Simulation summary

1. HfZrO4 (space group No. 7), carbon-for-oxygen substitution adjacent to a lanthanum-for-hafnium substitution (CO–LaHf), polar orthorhombic phase, Hf and Zr in alternate (001) planes, charge 0, spin 1/2, on the O site with 2 Hf and 2 Zr at a mean 2.19 Å, about C1 symmetry, nucleus: Zr with 6 O at 2.05 to 2.18 Å and 1 C at 2.59 Å, 2.59 Å from the atom with the most spin: r²SCAN on HSE06 geometries (remark: this charge is never the stable one; the isotropic part is numerically unsure by about 3 MHz; the isotropic part lacks core polarization; in a test radical the isotropic part was over 25% off the all-electron value) isotropic ⁹¹Zr hyperfine coupling a -31.5 MHz
2. monoclinic ZrO2, scandium-for-zirconium substitution adjacent to a hydrogen interstitial defect (Sc(Zr)–H(i)), charge -1, spin 1/2, about C1 symmetry, nucleus: Zr with 7 O at 2.04 to 2.29 Å, 3.39 Å from the atom with the most spin: DD-PBE0 on HSE06 geometries (remark: hardly checked against measurements for such a metal; this charge is never the stable one; much of the isotropic part may be the PAW potential's error; the isotropic part is numerically unsure by about 3 MHz; the orbital term is left out, and may be large; the isotropic part lacks core polarization) isotropic ⁹¹Zr hyperfine coupling a 9.78 MHz